{"compound": "alpha-quartz SiO2", "space_group": "#154", "system": "Ge(Si)-S(O) pair, charge -1, spin 1/2, about C1 symmetry, nucleus: Si with 4 O at 1.58 to 1.63 Å, 3.22 Å from the atom with the most spin", "method": "PBEsol on HSE06 geometries", "remark": "a lower, rearranged state exists", "local spin population from Voronoi analysis [electrons]": 0.004}